Computed values

GGA-PBEsol predicts that the band of the bend of OH bonded to Si (mixed with the motion of the slab's own bonds; Si-O stretch of OH bonded to Si; one mode per cell) on a-SiO$_2$ with OSi(CH3)3 and OH surface densities of 2.1 and 2.1 nm⁻² (slab model with a cell area of 1.5 nm²) (remark: such values missed their lab check in r2SCAN+rVV10; one small patch, and a learned potential made the glass) has a wave number (harmonic) of 990 cm-1.
GGA-PBEsol predicts that the band of the symmetric Mo-O stretch of O bonded to Mo (one mode per cell) at the reacting site after the step O-H* + MoO2Cl2 → O-MoO2Cl* + HCl on Ge(100)-2×1 saturated with one OH and one H per dimer (OH groups aligned on one side of the row) (slab model with a cell area of 1.3 nm²) (remark: the product may have lower forms) has a wave number (harmonic) of 976 cm-1.
r²SCAN+rVV10 gives the band of the O-H stretch of OH bonded to Al (one mode per cell) at the reacting site before the step O-H* + SiMe3(NMe2) → O-SiMe3* + HNMe2 on amorphous Al2O3 with 7.2 OH per nm² (1.1 nm² cell) (remark: such values missed their lab check in r2SCAN+rVV10; one small patch, and a learned potential made the glass) a wave number (harmonic) of 3892 cm-1, an anharmonicity-corrected wavenumber (Morse model) of 3707 cm-1 and a harmonic wavenumber after deuteration (H → D) of 2835 cm-1.
rev-vdW-DF2 gives the band of the symmetric C-H stretch of CH2 bonded to C and N (the lower in wavenumber of 2 such; one mode per cell) at the reacting site after the step Hf(NEtMe)4 → Hf(NEtMe)3* + NEtMe* on p(2×2) asymmetric-dimer phase of bare Si(100) (slab model with a cell area of 1.2 nm²) (remark: the product may have lower forms) a wave number (harmonic) of 2835 cm-1.
RPBE at r²SCAN's lattice predicts that a P$_\text{Zn}$ center in ZnO (charge +3, C3v symmetry, local vibrational mode: the 2nd highest of 3 found about its light atoms, mainly a stretch of O-P) (remark: its lab check passed, but had no case like this; further local modes may be missing) has a wave number within the harmonic approximation of 909 cm-1.
r²SCAN+rVV10 predicts that the band of the B-F stretch of F bonded to B and Ru (one mode per cell) at the reacting site before the step F* + BF2* → BF3 (earlier: BF3 dissociates at its bond to F) on bare Ru(0001) (1.0 nm² cell) (remark: such values missed their lab check in r2SCAN+rVV10) has a wave number (harmonic) of 980 cm-1.
GGA-PBEsol gives the band of the symmetric C-H stretch of CH3 bonded to Si (2 modes per cell) at the reacting site after the step N-H* + SiMe3Cl → N-SiMe2Cl* + CH4 on β-phase Si$_3$N$_4$ (0001) surface with areal densities of 6.0 NH$_2$/nm² and 6.0 NH/nm² (slab model with a cell area of 1.5 nm²) (remark: such values missed their lab check in r2SCAN+rVV10; the product may have lower forms) an intensity-weighted mean harmonic frequency of 2947 cm-1.
r²SCAN+rVV10 gives the band of the skeletal bend at Hf bonded to seven O (mixed with the Mo-C stretch of C bonded to Mo and O; one mode per cell) at the reacting site after the step Mo(CO)6 → Mo(CO)5* + CO on hydroxylated monoclinic HfO2(-111), with 2.3 terminal OH and 2.3 bridging OH per nm² (1.3 nm² cell) (remark: such values missed their lab check in r2SCAN+rVV10; the product may have lower forms) a wave number (harmonic) of 463 cm-1 and a harmonic wavenumber after deuteration (H → D) of 463 cm-1.
PBEsol at r²SCAN's lattice predicts that the (V$_\text{Si}$–H$_\text{i}$) defect complex in 4H-SiC (4H polytype, charge -2, C1 but nearly Cs symmetry, local vibrational mode: the 3rd highest of 3, a bend or wag of H across its bond to C) (remark: may lie within the host's longitudinal optical band) has a wave number within the harmonic approximation of 960 cm-1.
PBEsol at r²SCAN's lattice gives a H$_\text{i}$ center in hafnon (HfSiO$_4$) (charge +1, C1 symmetry, local vibrational mode: the highest of 4, mainly a stretch of O-H) (remark: rough, as the stretch pulls hard on its neighbours) a wave number within the harmonic approximation of 2806 cm-1.
ωB97X-D3(BJ) predicts that gaseous AsO2F⁺ (doublet, cation of: fluorodioxoarsenic) has an ω$_{harm}$ (mode 1 of 6, numbered by increasing wavenumber) of 219 cm-1, an ω$_{harm}$ (mode 2 of 6, numbered by increasing wavenumber) of 222 cm-1, an ω$_{harm}$ (mode 3 of 6, numbered by increasing wavenumber) of 260 cm-1, an ω$_{harm}$ (mode 4 of 6, numbered by increasing wavenumber) of 779 cm-1, an ω$_{harm}$ (mode 5 of 6, numbered by increasing wavenumber) of 847 cm-1 and an ω$_{harm}$ (mode 6 of 6, numbered by increasing wavenumber) of 1123 cm-1.
ωB97X-D3(BJ) predicts that gaseous GeCl2Br⁺ (singlet, cation of: bromodichlorogermyl radical) has an ω$_{harm}$ (mode 1 of 6, numbered by increasing wavenumber) of 118 cm-1, an ω$_{harm}$ (mode 2 of 6, numbered by increasing wavenumber) of 142 cm-1, an ω$_{harm}$ (mode 3 of 6, numbered by increasing wavenumber) of 144 cm-1, an ω$_{harm}$ (mode 4 of 6, numbered by increasing wavenumber) of 351 cm-1, an ω$_{harm}$ (mode 5 of 6, numbered by increasing wavenumber) of 515 cm-1 and an ω$_{harm}$ (mode 6 of 6, numbered by increasing wavenumber) of 556 cm-1.
RPBE at r²SCAN's lattice predicts that a H$_\text{i}$ center in zinc-blende SiGe (an ordered alloy, charge +1, C3v symmetry, local vibrational mode: the highest of 3, an asymmetric Si-H-Ge stretch) (remark: rough, as the stretch pulls hard on its neighbours) has a harmonic frequency calculated in the 64-atom host supercell with one k-point of 1991 cm-1.